Compound	Case	Method	Remark	Result
a-In–Ga–Zn–O with cation ratio In:Ga:Zn = 2:3:1	O atom (bonded to 2 In and 1 Zn; 3.18 Å from the defect) at interstitial H (charge +1; as a hydroxyl; nearest metals Ga at 2.5 Å, In at 2.6 Å, In at 2.6 Å, In at 2.8 Å and Zn at 3.2 Å)	LAK on r2SCAN geometries	such values missed their lab check; a learned potential made the glass; includes a lasting rearrangement of the glass	nuclear quadrupole coupling constant C_Q of ¹⁷O 5.82 MHz
amorphous Ga-Zn mixed oxide with a molar Ga-to-Zn ratio of 1:1	O atom (bonded to 1 Ga and 2 Zn; 3.48 Å from the defect) at an O vacancy (charge +2; the missing O was bonded to 2 Ga and 1 Zn; nearest metals Ga at 2.0 Å, Ga at 2.1 Å, Zn at 2.1 Å, Ga at 2.2 Å and Ga at 3.2 Å)	LAK on r2SCAN geometries	such values missed their lab check; a learned potential made the glass; includes a lasting rearrangement of the glass	nuclear quadrupole coupling constant C_Q of ¹⁷O 5.60 MHz
amorphous In-Zn mixed oxide with a molar In-to-Zn ratio of 5:1	O atom (bonded to 4 In; 3.25 Å from the defect) at interstitial H (charge -1; as a hydroxyl; nearest metals Zn at 2.5 Å, Zn at 2.7 Å, In at 2.8 Å, In at 2.8 Å and In at 2.9 Å)	LAK on r2SCAN geometries	such values missed their lab check; a learned potential made the glass; it may ionize in a larger cell; metals trap two of the electrons, and in HSE06 such forms are almost never as stable as charge +1	nuclear quadrupole coupling constant C_Q of ¹⁷O 2.28 MHz
amorphous In-Ga mixed oxide with a molar In-to-Ga ratio of 3:1	O atom (bonded to 3 In; 3.18 Å from the defect) at an O vacancy holding one H (charge +1; as H on metal; the missing O was bonded to 3 In and 1 Ga; nearest metals In at 2.0 Å, In at 2.1 Å, Ga at 2.1 Å, In at 2.7 Å and Ga at 3.7 Å)	LAK on r2SCAN geometries	such values missed their lab check; a learned potential made the glass	nuclear quadrupole coupling constant C_Q of ¹⁷O 2.98 MHz
amorphous In-Ga-Zn oxide (In:Ga:Zn = 4:2:3)	O atom (bonded to 2 In and 1 Ga; 2.45 Å from the defect) at an O vacancy holding one H (charge -1; as H on metal; the missing O was bonded to 2 In and 1 Ga; nearest metals In at 1.8 Å, In at 1.8 Å, Ga at 2.1 Å, In at 3.1 Å and Ga at 3.2 Å)	r2SCAN	such values missed their lab check; a learned potential made the glass; it may ionize in a larger cell; metals trap two of the electrons, and in HSE06 such forms are almost never as stable as charge +1	nuclear quadrupole coupling constant C_Q of ¹⁷O 3.31 MHz; EFG asymmetry parameter η 0.05
amorphous In-Zn mixed oxide with a molar In-to-Zn ratio of 1:5	O atom (neighbours Zn at 1.88 Å (which has 3 O), Zn at 1.90 Å (4 O), Zn at 1.92 Å (4 O); 3.35 Å from the defect) at an O vacancy (charge 0; the missing O was bonded to 4 Zn; nearest metals Zn at 1.6 Å, Zn at 1.7 Å, Zn at 1.8 Å, Zn at 2.0 Å and Zn at 3.4 Å)	LAK on r2SCAN geometries	such values missed their lab check; a learned potential made the glass	nuclear quadrupole coupling constant C_Q of ¹⁷O 3.85 MHz; EFG asymmetry parameter η 0.22
amorphous In-Ga mixed oxide with a molar In-to-Ga ratio of 1:5	O atom (bonded to 3 Ga; 2.66 Å from the defect) at an O vacancy with two H 4.0 and 5.8 Å away (charge +2; as one H on metal and a hydroxyl; the missing O was bonded to 3 Ga; the metals nearest to the vacant site are Ga at 2.1 Å, Ga at 2.2 Å, Ga at 2.6 Å, Ga at 2.8 Å and Ga at 3.0 Å)	HSE06 on r2SCAN geometries	such values missed their lab check; a learned potential made the glass; includes a lasting rearrangement of the glass	nuclear quadrupole coupling constant C_Q of ¹⁷O 5.91 MHz
In2O3 (amorphous)	O atom (bonded to 4 In; 3.25 Å from the defect) at an O vacancy holding two H (charge +2; as one H on metal and a hydroxyl; the missing O was bonded to 3 In; nearest metals In at 2.2 Å, In at 2.3 Å, In at 2.4 Å, In at 3.2 Å and In at 3.2 Å)	LAK on r2SCAN geometries	such values missed their lab check; a learned potential made the glass	nuclear quadrupole coupling constant C_Q of ¹⁷O -2.77 MHz
amorphous In-Zn oxide (In:Zn = 2:1)	O atom (bonded to 3 In and 1 Zn; 3.76 Å from the defect) at interstitial H (charge +1; as a hydroxyl; nearest metals Zn at 2.5 Å, In at 2.6 Å, In at 2.6 Å, Zn at 2.7 Å and In at 2.8 Å)	r2SCAN	such values missed their lab check; a learned potential made the glass	nuclear quadrupole coupling constant C_Q of ¹⁷O -1.77 MHz; EFG asymmetry parameter η 0.43
amorphous In-Ga oxide (In:Ga = 1:2)	O atom (bonded to 1 In and 2 Ga at 1.86 to 2.21 Å), defect-free, quenched sample 7	HSE06 on r2SCAN geometries	such values missed their lab check; a learned potential made the glass	nuclear quadrupole coupling constant C_Q of ¹⁷O 4.21 MHz
a-In–Ga–Zn–O with cation ratio In:Ga:Zn = 10:1:1	O atom (bonded to 4 In; 3.78 Å from the defect) at interstitial H (charge -1; as a hydroxyl; nearest metals In at 2.6 Å, In at 2.6 Å, In at 2.8 Å, In at 2.9 Å and Zn at 2.9 Å)	HSE06 on r2SCAN geometries	such values missed their lab check; a learned potential made the glass; metals trap two of the electrons, and in HSE06 such forms are almost never as stable as charge +1; includes a lasting rearrangement of the glass	nuclear quadrupole coupling constant C_Q of ¹⁷O -2.11 MHz
a-In–Ga–Zn–O with cation ratio In:Ga:Zn = 3:2:1	O atom (neighbours Zn at 2.08 Å (which has 4 O), In at 2.15 Å (6 O), In at 2.18 Å (6 O), In at 2.23 Å (6 O); 2.7 Å from the defect) at an O vacancy (charge +2; the missing O was bonded to 1 Ga and 3 Zn; nearest metals Zn at 2.4 Å, Zn at 2.5 Å, Zn at 2.6 Å, Ga at 2.7 Å and In at 3.1 Å)	HSE06 on r2SCAN geometries	such values missed their lab check; a learned potential made the glass	nuclear quadrupole coupling constant C_Q of ¹⁷O -2.36 MHz; EFG asymmetry parameter η 0.21
amorphous In-Ga-Zn oxide (In:Ga:Zn = 1:4:1)	O atom (bonded to 3 Ga at 1.83 to 1.96 Å), defect-free, quenched sample 8	r2SCAN	such values missed their lab check; a learned potential made the glass	nuclear quadrupole coupling constant C_Q of ¹⁷O 4.70 MHz; EFG asymmetry parameter η 0.28
Ga2O3 (amorphous)	O atom (bonded to 4 Ga; 3.70 Å from the defect) at an O vacancy (charge +2; the missing O was bonded to 3 Ga; nearest metals Ga at 1.9 Å, Ga at 2.4 Å, Ga at 2.7 Å, Ga at 3.0 Å and Ga at 3.2 Å)	HSE06 on r2SCAN geometries	such values missed their lab check; a learned potential made the glass	nuclear quadrupole coupling constant C_Q of ¹⁷O -2.69 MHz
amorphous In-Zn mixed oxide with a molar In-to-Zn ratio of 1:3	O atom (bonded to 1 In and 3 Zn; 3.43 Å from the defect) at interstitial H (charge -1; as a hydroxyl; nearest metals In at 2.4 Å, In at 2.5 Å, Zn at 2.6 Å, Zn at 2.8 Å and In at 3.0 Å)	r2SCAN	such values missed their lab check; a learned potential made the glass; it may ionize in a larger cell; metals trap two of the electrons, and in HSE06 such forms are almost never as stable as charge +1	nuclear quadrupole coupling constant C_Q of ¹⁷O 1.27 MHz; EFG asymmetry parameter η 0.31
amorphous In-Zn mixed oxide with a molar In-to-Zn ratio of 1:2	O atom (bonded to 2 In and 2 Zn; 2.90 Å from the defect) at an O vacancy holding one H (charge -1; as H on metal; the missing O was bonded to 1 In and 3 Zn; nearest metals Zn at 1.9 Å, Zn at 2.1 Å, In at 2.3 Å, Zn at 2.4 Å and Zn at 2.8 Å)	HSE06 on r2SCAN geometries	such values missed their lab check; a learned potential made the glass; it may ionize in a larger cell; metals trap two of the electrons, and in HSE06 such forms are almost never as stable as charge +1	nuclear quadrupole coupling constant C_Q of ¹⁷O 2.48 MHz